Calculations on SrCaNI (space group R3m) with r2SCAN (remark: without LO-TO splitting) yield a highest zone-center phonon of 372 cm⁻¹.
With PBEsol, we obtain for Mo3N2 (space group R-3m) a formation energy of -0.51 eV per atom.
With PBEsol, we obtain for NbS (space group P-6m2) ((10-10) plane strained biaxially by -1%) (remark: without LO-TO splitting) a highest zone-center phonon of 384 cm⁻¹.
Calculations on Cd3HgZn3S7 (space group R3m) with PET-MAD-S 1.6 (machine-learned potential) yield a formation energy of -0.79 eV per atom.
Calculations on Eu4PtPd (space group C2/m) with HSE06 yield a volume of 37.9 Å³ per atom.
With PBEsol, we obtain for ordered Ba0.25Sr0.75IBr (space group Pm) a mean electronic relative permittivity of 4.386 and a long-wavelength refractive index (mean over directions) of 2.094.
With PBEsol, we obtain for CuInGeO4 (space group I-4) a density of states within about 0.2 eV of the Fermi level of 0.630 states/eV per atom.
Calculations on ZrTe2 (space group R-3m) (uniaxial strain ε = -2.4% along [11-20]) with rVV10 (remark: without LO-TO splitting) yield a highest zone-center phonon of 203 cm⁻¹.
With r2SCAN, we obtain for La2NiZn (space group Amm2) (-1.5% biaxial strain in the (001) plane) a lattice constant a of 4.495 Å, a lattice constant b of 3.861 Å, a lattice constant c of 11.67 Å, a density of 6.592 g/cm³, a mean distance to the nearest neighbour of 2.786 Å and a shortest distance from Ni to its first shell of neighbours of 2.615 Å.
Calculations on VIrSi (space group F-43m) with LDA yield a volume of 15.1 Å³ per atom.
With HSE06, we obtain for ZrVN2 (space group P-6) a calculated band gap of 0.00 eV.
Calculations on In4Al2PSb5 (space group P3m1) with r2SCAN yield a formation energy of -0.21 eV per atom.
Calculations on LiS8 (space group P-1) (pressure: 3 GPa) with rVV10 yield a longest distance from S to its first shell of neighbours of 1.928 Å and a change in volume of -8.977 %.
Calculations on ordered Ga0.5Al0.5Se0.5S0.5 (space group P3m1) ((0001) plane strained biaxially by -2%) with r2SCAN+rVV10 yield an energy relative to the unstrained cell of 8.230 meV/atom and a mean in-plane stress, positive in tension of -2.893 GPa.
With HSE06, we obtain for Mg4Cd3O7 (space group I4/mmm) a calculated smallest direct gap of 2.385 eV.
With PET-OMAD-S (machine-learned potential), we obtain for stannite Cu2CdSnS4 (space group I-42m) (+1.2% uniaxial strain along [001]) an energy relative to the unstrained cell of 0.371 meV/atom and a uniaxial stress, positive in tension of 0.487 GPa.